First-principles data

Within hybrid DFT (HSE06), NaCuZrTe$_{3}$ [Pnma, #62] is found to have a computed direct gap E$_{g}$^dir of 0.52 eV, a bandgap calculated with spin–orbit coupling (SOC) of 0.31 eV and a computed minimum vertical band gap in the presence of SOC of 0.31 eV.

Within hybrid DFT (HSE06), Ag3V4O12 [P1] is found to have a computed direct gap E$_{g}$^dir of 0.81 eV.

Within r2SCAN+rVV10, YHAt$_{2}$ [P6$_{3}$/mmc, #194] is found to have a computed direct gap E$_{g}$^dir of 3.11 eV, a bandgap calculated with spin–orbit coupling (SOC) of 2.03 eV and a computed minimum vertical band gap in the presence of SOC of 2.37 eV.

Within hybrid DFT (HSE06), Ce$_{3}$N$_{4}$ [R$\bar{3}$m, #166] is found to have a computed direct gap E$_{g}$^dir of 2.29 eV and a bandgap calculated with spin–orbit coupling (SOC) of 2.01 eV.

C$_{15}$H$_{23}$NO$_{5}$ [P1, #1] was studied in hybrid DFT (HSE06), where its computed direct gap E$_{g}$^dir equals 3.21 eV and its bandgap calculated with spin–orbit coupling (SOC) equals 3.19 eV.

Within hybrid DFT (HSE06), alpha-zinc borate phosphate is found to have a computed direct gap E$_{g}$^dir of 5.42 eV and a bandgap calculated with spin–orbit coupling (SOC) of 5.31 eV.

Within hybrid DFT (HSE06), FeNbTe$_{3}$ [P2$_{1}$/m, #11] is found to have a computed direct gap E$_{g}$^dir of 0.47 eV.

Within hybrid DFT (HSE06), C$_{6}$H$_{16}$F$_{6}$N$_{2}$OTi [P$\bar{1}$, #2] is found to have a computed direct gap E$_{g}$^dir of 6.20 eV and a bandgap calculated with spin–orbit coupling (SOC) of 6.19 eV.

C$_{2}$HAg$_{2}$ClN$_{2}$S$_{2}$ [P2$_{1}$/c, #14] was studied in hybrid DFT (HSE06), where its computed direct gap E$_{g}$^dir equals 3.24 eV and its bandgap calculated with spin–orbit coupling (SOC) equals 3.20 eV.

CrCm$_{6}$Si$_{2}$S$_{14}$ [P3, #143] was studied in DFT (r2SCAN), where its computed direct gap E$_{g}$^dir equals 0.48 eV.

Within hybrid DFT (HSE06), silver tantalate (AgTaO$_{3}$) [P4/mbm, #127] is found to have a computed direct gap E$_{g}$^dir of 3.19 eV, a bandgap calculated with spin–orbit coupling (SOC) of 3.13 eV and a computed minimum vertical band gap in the presence of SOC of 3.13 eV.

Within r2SCAN+rVV10, Rb2C6O4Br2·2H2O [P21/c] is found to have a computed direct gap E$_{g}$^dir of 1.59 eV.

Within hybrid DFT (HSE06), BaYbI$_{4}$ [P2/m, #10] is found to have a computed direct gap E$_{g}$^dir of 2.79 eV, a bandgap calculated with spin–orbit coupling (SOC) of 2.18 eV and a computed minimum vertical band gap in the presence of SOC of 2.18 eV.

LiNiPaO4 [Imma] was studied in hybrid DFT (HSE06), where its computed direct gap E$_{g}$^dir equals 4.60 eV and its bandgap calculated with spin–orbit coupling (SOC) equals 4.42 eV.

RbYSe$_{2}$ [R$\bar{3}$m, #166] was studied in hybrid DFT (HSE06), where its computed direct gap E$_{g}$^dir equals 3.62 eV, its bandgap calculated with spin–orbit coupling (SOC) equals 2.62 eV and its computed minimum vertical band gap in the presence of SOC equals 3.51 eV.

Within hybrid DFT (HSE06), LiHF [Fmmm] is found to have a computed direct gap E$_{g}$^dir of 9.43 eV and a bandgap calculated with spin–orbit coupling (SOC) of 9.39 eV.

SrBiNpO$_{6}$ [P$\bar{3}$1c, #163] was studied in hybrid DFT (HSE06), where its computed direct gap E$_{g}$^dir equals 2.90 eV, its bandgap calculated with spin–orbit coupling (SOC) equals 2.57 eV and its computed minimum vertical band gap in the presence of SOC equals 2.57 eV.

CaGeIrO$_{6}$ [P$\bar{3}$1c, #163] was studied in hybrid DFT (HSE06), where its computed direct gap E$_{g}$^dir equals 1.87 eV.

CsPuBS$_{4}$ [P$\bar{1}$, #2] was studied in hybrid DFT (HSE06), where its computed direct gap E$_{g}$^dir equals 1.36 eV.

KLaAg2Sb2 [P-3m1] was studied in hybrid DFT (HSE06), where its computed direct gap E$_{g}$^dir equals 1.29 eV and its bandgap calculated with spin–orbit coupling (SOC) equals 0.00 eV.

K$_{3}$Cd$_{2}$OsO$_{6}$ [C2/m, #12] was studied in hybrid DFT (HSE06), where its computed direct gap E$_{g}$^dir equals 2.45 eV.

Within hybrid DFT (HSE06), Sr$_{2}$ZnSbN [P2$_{1}$/m, #11] is found to have a computed direct gap E$_{g}$^dir of 1.51 eV, a bandgap calculated with spin–orbit coupling (SOC) of 1.00 eV and a computed minimum vertical band gap in the presence of SOC of 1.48 eV.

C$_{20}$H$_{32}$Ag$_{2}$N$_{6}$O$_{6}$P$_{2}$ [P$\bar{1}$, #2] was studied in hybrid DFT (HSE06), where its computed direct gap E$_{g}$^dir equals 3.58 eV and its bandgap calculated with spin–orbit coupling (SOC) equals 3.58 eV.

Ba$_{3}$(Te$_{2}$O$_{5}$)(TeO$_{3}$)Br$_{2}$ [Pnma, #62] was studied in hybrid DFT (HSE06), where its computed direct gap E$_{g}$^dir equals 4.60 eV, its bandgap calculated with spin–orbit coupling (SOC) equals 4.44 eV and its computed minimum vertical band gap in the presence of SOC equals 4.56 eV.

Ba$_{3}$AlN$_{3}$ [P6$_{3}$/m, #176] was studied in hybrid DFT (HSE06), where its computed direct gap E$_{g}$^dir equals 1.21 eV and its bandgap calculated with spin–orbit coupling (SOC) equals 1.11 eV.

Within hybrid DFT (HSE06), C$_{14}$H$_{8}$N$_{6}$O$_{2}$ [P2$_{1}$/c, #14] is found to have a computed direct gap E$_{g}$^dir of 2.61 eV and a bandgap calculated with spin–orbit coupling (SOC) of 2.49 eV.

Within hybrid DFT (HSE06), Y$_{7}$O$_{6}$F$_{9}$ [C2, #5] is found to have a computed direct gap E$_{g}$^dir of 6.66 eV and a bandgap calculated with spin–orbit coupling (SOC) of 6.60 eV.

Within hybrid DFT (HSE06), Hf$_{3}$Pd$_{4}$Sb$_{4}$ [I$\bar{4}$2m, #121] is found to have a computed direct gap E$_{g}$^dir of 1.30 eV, a bandgap calculated with spin–orbit coupling (SOC) of 0.77 eV and a computed minimum vertical band gap in the presence of SOC of 1.24 eV.

Mg3HgPo4 [P-43m] was studied in hybrid DFT (HSE06), where its computed direct gap E$_{g}$^dir equals 0.89 eV, its bandgap calculated with spin–orbit coupling (SOC) equals 0.10 eV and its computed minimum vertical band gap in the presence of SOC equals 0.10 eV.

Within DFT (r2SCAN), Sr$_{2}$CaPuO$_{6}$ [P2$_{1}$/c, #14] is found to have a computed direct gap E$_{g}$^dir of 0.81 eV and a bandgap calculated with spin–orbit coupling (SOC) of 0.74 eV.

K$_{2}$EuMgSb$_{2}$ [Pmc2$_{1}$, #26] was studied in hybrid DFT (HSE06), where its computed direct gap E$_{g}$^dir equals 1.00 eV.

C$_{12}$H$_{12}$Br$_{2}$N$_{2}$Zn [P$\bar{1}$, #2] was studied in hybrid DFT (HSE06), where its computed direct gap E$_{g}$^dir equals 4.65 eV and its bandgap calculated with spin–orbit coupling (SOC) equals 4.55 eV.